{"compound": "α-cristobalite SiO2(101) surface with 4.9 single silanol groups/nm²", "system": "reaction O-SiH2(NEt2)* + NH2 → O-SiH2(NEtCHMe)* + NH3 (hydrogen abstraction by a radical; following O-H* + SiH2(NEt2)2 → O-SiH2(NEt2)* + HNEt2; the grafted Si is bonded to one O of the surface), 1.63 nm² cell", "method": "rev-vdW-DF2//r2SCAN+rVV10", "remark": "not checked against measurements", "reaction energy with reactants and products at infinite separation [eV]": -0.75, "reaction energy ΔE from non-interacting reactants to adsorbed products, desorption not included [eV]": -0.91, "gaseous product desorption energy [eV]": 0.16}
{"compound": "surface reaction CF3CO_ads → CF3_ads + CO_ads on Rh(111) with an O precoverage of 6.0 × 10¹⁴ atoms/cm²", "system": "1.01 nm² cell", "method": "RPBE//rev-vdW-DF2", "remark": "not checked against measurements", "surface reaction energy ΔE, each adsorbate in its own cell [eV]": -0.98}
{"compound": "surface reaction SiH2F* → SiHF* + H* on the Si-terminated IrSi(011) surface (axes b < a < c)", "method": "RPBE//rev-vdW-DF2", "remark": "not checked against measurements", "surface reaction energy ΔE, each adsorbate in its own cell [eV]": -0.24}
{"compound": "the reaction Ir(CH2CHCH2)(CH2CCH2)* → Ir(CH2CHCH2)* + CH2CCH2* on Ir(111)", "method": "optB88-vdW//rev-vdW-DF2", "remark": "this method puts whole depositions too far uphill", "surface reaction energy ΔE, each adsorbate in its own cell [eV]": 0.09}
{"compound": "hydroxylated h-La2O3(0001) with 10.0 OH nm⁻²", "system": "reaction O-H* + HfCl4 → O-HfCl3* + HCl, 1.20 nm² cell", "method": "optB88-vdW//r2SCAN+rVV10", "remark": "not checked against measurements; other bonds change too; the slab has a lower form; the surface has many forms, and lower ones may exist", "energy change of reaction from isolated reactants to adsorbed products [eV]": -2.52, "reaction energy between isolated reactants and isolated products [eV]": -2.00, "by-product desorption energy [eV]": 0.53}
{"compound": "the reaction cyclo[C(CH(CH3)2)CH(O)CHC(CH2)CHCH]* → cyclo[C(C(CH3)2)CH(O)CHC(CH2)CHCH]* + H* on Ru(0001)", "method": "optB88-vdW//rev-vdW-DF2", "remark": "not checked against measurements", "surface reaction energy ΔE, each adsorbate in its own cell [eV]": 0.06}
{"compound": "a-SiC:H with 42 at.% H (modeled as Si40C44H60)", "system": "reaction Si-CH3 + H2 → Si-H + CH4 of one molecule with one Si-CH3 bond, at one 1.88 Å bond picked as typical, with the attacked Si bonded to 4 C, and the leaving C to 3 H and 1 Si at angles of 109°, 112° and 113° to the bond", "method": "r2SCAN+rVV10", "remark": "this method missed its lab check on reaction energies; the glass is a bond-switching model", "ΔE_rxn (vs. free molecule + empty glass, by-product removed to the gas phase, negative = favourable) [eV]": -0.11}
{"compound": "surface reaction CH2OH* → HCHO* + H* on the Al-terminated γ-TiAl(110) surface", "method": "rev-vdW-DF2", "remark": "not checked against measurements", "surface reaction energy ΔE, each adsorbate in its own cell [eV]": -1.47}
{"compound": "surface decomposition of COOH* to CO2* + H* on the Si termination of NiSi2(111)", "method": "rev-vdW-DF2", "remark": "not checked against measurements", "surface reaction energy ΔE, each adsorbate in its own cell [eV]": -0.27}
{"compound": "amorphous HfO2 with 6.7 OH per 100 Å² of surface", "system": "reaction O-[C3H9Si]* + HfCp2Cl2 → O-Hf(C5H5)2Cl* + [C3H9Si]Cl (HfCp2Cl2 = dichlorobis(cyclopentadienyl)hafnium) at a full inhibitor layer of (dimethylamino)trimethylsilane (bound by SiMe3(NMe2) + H* → SiC3H9* + C2H7N; 2.5 per nm²), 1.19 nm² cell", "method": "rev-vdW-DF2//r2SCAN+rVV10", "remark": "not checked against measurements; one patch of a glass that a learned potential made", "reaction energy between isolated reactants and isolated products [eV]": 0.19}
{"compound": "hydroxylated m-ZrO2(-111) with 4.5 bridging OH/nm²", "system": "reaction Ru(tmm)(CO)3 → Ru(tmm)(CO)2* + CO (Ru(tmm)(CO)3 = tricarbonyl(trimethylenemethane)ruthenium) at a full inhibitor layer of bis(dimethylamino)dimethylsilane (bound by SiMe2(NMe2)2 + H* → SiC4H12N* + C2H7N; 2.3 per nm²), less one molecule per cell,, 1.33 nm² cell", "method": "r2SCAN+rVV10", "remark": "not checked against measurements", "energy change of reaction from isolated reactants to adsorbed products [eV]": 0.03, "reaction energy between isolated reactants and isolated products [eV]": 0.17}
{"compound": "clean Si(100) p(2×2) with asymmetric dimers", "system": "etch step CCl4(g) → CCl (on 3 Si) + 3 Cl (each on 1 Si), with the surface's Si-Si parted (CCl4 breaking its C-Cl bond), 1.18 nm² cell", "method": "r2SCAN+rVV10", "remark": "not checked against measurements", "ΔE_rxn (separated reactants → product) [eV]": -6.24}
{"compound": "Si32P4O74 supercell representing PSG with Si/P = 8", "system": "reaction P-O + H2 → P-H + H-O of one molecule with one P-O bond, at one 1.59 Å bond picked as typical, with the attacked P bonded to 4 O, and the leaving O to 2 P at an angle of 133° to the bond", "method": "PBE0-D3(BJ) on r2SCAN+rVV10 geometries", "remark": "the same calculation in r2SCAN+rVV10 missed its lab check on reaction energies; the glass is a bond-switching model", "energy of reaction from the separated gas molecule and glass, negative when energetically favored [eV]": 0.57}
{"compound": "cyclo[CH(SiI3)CHCHCHCH]* → Cp(ads) + SiI3* on the Si-terminated (111) surface of CoSi2", "method": "RPBE//rev-vdW-DF2", "remark": "not checked against measurements", "surface reaction energy ΔE, each adsorbate in its own cell [eV]": -0.62}
{"compound": "surface decomposition of CH3CH2CH2* to CH3CHCH2* + H* on the Si termination of tetragonal-phase WSi2(112)", "method": "r2SCAN+rVV10//rev-vdW-DF2", "remark": "not checked against measurements", "surface reaction energy ΔE, each adsorbate in its own cell [eV]": 0.12}
{"compound": "W(110) (clean surface)", "system": "reaction Ru(EtCp)2 → C14H17Ru* + H* (by C-H scission; Ru(EtCp)2 = bis(ethylcyclopentadienyl)ruthenium) at a full inhibitor layer of acetylacetone (enol) (bound by Hacac → C5H7O2* + ½ H2; 2.7 per nm²), 1.48 nm² cell", "method": "r2SCAN+rVV10", "remark": "not checked against measurements", "energy change of reaction from isolated reactants to adsorbed products [eV]": 0.58}
{"compound": "bare NiSi(010), in the setting Pnma, whose b is the shortest axis", "system": "reaction aniline → C6H6N* + H* (by C-H scission), 1.13 nm² cell", "method": "optB88-vdW//r2SCAN+rVV10", "remark": "not checked against measurements; the slab has a lower form", "energy change of reaction from isolated reactants to adsorbed products [eV]": -1.83}
{"compound": "surface decomposition of C2H5* to C2H4* + H* on the Al termination of Al3Ta(110)", "method": "r2SCAN+rVV10//rev-vdW-DF2", "remark": "not checked against measurements", "surface reaction energy ΔE, each adsorbate in its own cell [eV]": 0.89}
{"compound": "dissociation of adsorbed NHNH into adsorbed NHN and H on Mo(111)", "method": "r2SCAN+rVV10//rev-vdW-DF2", "remark": "not checked against measurements", "surface reaction energy ΔE, each adsorbate in its own cell [eV]": -0.52}
{"compound": "amorphous WO3, OH coverage 4.1 nm⁻² (native WOx model)", "system": "reaction OH* + BuPO3H2 → O2P(OH)Bu* + H2O (BuPO3H2 = butylphosphonic acid), 1.46 nm² cell", "method": "optB88-vdW//r2SCAN+rVV10", "remark": "not checked against measurements; one patch of a glass that a learned potential made", "reaction energy between isolated reactants and isolated products [eV]": -1.28}
{"compound": "BPSG oxide with atomic ratios B/Si = 3/14 and P/Si = 2/14 (simulation cell Si28B6P4O75)", "system": "reaction P=O + H2O → P(OH)-OH of one molecule with one P=O bond, at one 1.46 Å bond picked for a low transition state, with the attacked P bonded to 4 O, and the double bond's O to 1 P", "method": "r2SCAN+rVV10", "remark": "this method missed its lab check on reaction energies; the glass is a bond-switching model; other bonds change too", "energy of reaction from the separated gas molecule and glass, negative when energetically favored [eV]": -0.10}
{"compound": "H-covered Si(001)-2×1, with its top three layers of Ge", "system": "reaction H* + H* → H2(g) (recombinative desorption) with one atom from each of two neighbouring top atoms that aren't dimerised (GeH-H and GeH-H), 2.36 nm² cell", "method": "HSE06-D3(BJ)//r2SCAN+rVV10", "remark": "not checked against measurements", "ΔE_rxn (separated products) [eV]": -0.02, "reaction energy, final state = products on the surface before desorption [eV]": -0.08, "product desorption energy [eV]": 0.06}
{"compound": "decomposition of surface-bound N2 to 2 surface-bound nitrogen atoms on the Ni(111) facet", "method": "optB88-vdW//rev-vdW-DF2", "remark": "not checked against measurements", "surface reaction energy ΔE, each adsorbate in its own cell [eV]": 0.09}
{"compound": "elementary step CH2NH2* → CHNH2* + H* at the Al/Sc-terminated (111) surface of Al3Sc", "method": "optB88-vdW//rev-vdW-DF2", "remark": "not checked against measurements", "surface reaction energy ΔE, each adsorbate in its own cell [eV]": -0.22}
{"compound": "reaction CoCp(CO)* → Co(Cp)* + CO* on Co/Si-terminated CoSi(100)", "method": "RPBE//rev-vdW-DF2", "remark": "this method puts whole depositions too far uphill", "surface reaction energy ΔE, each adsorbate in its own cell [eV]": -0.76}
{"compound": "reaction MoHCp2* → MoCp2* + H* on Mo/N-terminated β-Mo2N(001)", "method": "rev-vdW-DF2", "remark": "this method puts whole depositions too far uphill", "surface reaction energy ΔE, each adsorbate in its own cell [eV]": -0.16}
{"compound": "fluorinated (0001)-oriented alpha-phase Al2O3, fluorine areal density 15.3×10¹⁴ cm⁻²", "system": "ligand transfer F* + Hacac → acac* + HF, which hands acac to a top Al atom (originally bonded to 3 O and 3 F), 1.37 nm² cell", "method": "rev-vdW-DF2//r2SCAN+rVV10", "remark": "not checked against measurements; a surface atom is also pulled from its site", "final-state energy before desorption, relative to the separated reactants [eV]": 1.50}
{"compound": "reaction TiI4* + SiCl3* → TiI3* + SiCl3I* on the Si-terminated C54-TiSi2(111) surface", "method": "r2SCAN+rVV10//rev-vdW-DF2", "remark": "this method puts whole depositions too far uphill", "surface reaction energy ΔE, each adsorbate in its own cell [eV]": 0.25}
{"compound": "the reaction CH2NH* → CH2* + NH* on Al/Ir-terminated IrAl(110)", "method": "RPBE//rev-vdW-DF2", "remark": "not checked against measurements", "surface reaction energy ΔE, each adsorbate in its own cell [eV]": 0.17}
{"compound": "methyl-terminated OSG (SiCOH) with Me/Si ≈ 0.33 (Si30C10O55H30 cell)", "system": "reaction Si-CH3 + NH3 → Si-NH2 + CH4 of one molecule with one Si-CH3 bond, at one 1.83 Å bond picked as typical, with the attacked Si bonded to 3 O and 1 C, and the leaving C to 3 H and 1 Si at angles of 109°, 111° and 112° to the bond", "method": "r2SCAN on r2SCAN+rVV10 geometries", "remark": "the same calculation in r2SCAN+rVV10 missed its lab check on reaction energies; the glass is a bond-switching model", "ΔE_rxn (vs. free molecule + empty glass, by-product removed to the gas phase, negative = favourable) [eV]": -0.71}
{"compound": "the reaction Al(CH3CH(CH2)CH3)3* + NiCl2* → Al(CH3CH(CH2)CH3)3Cl* + NiCl* on Al/Ni-terminated NiAl(110)", "method": "r2SCAN+rVV10//rev-vdW-DF2", "remark": "this method puts whole depositions too far uphill", "surface reaction energy ΔE, each adsorbate in its own cell [eV]": 0.32}
{"compound": "dissociation of adsorbed SiF into adsorbed F and adsorbed Si on the Si-terminated TaSi2(10-12) surface", "method": "r2SCAN+rVV10//rev-vdW-DF2", "remark": "not checked against measurements", "surface reaction energy ΔE, each adsorbate in its own cell [eV]": 0.31}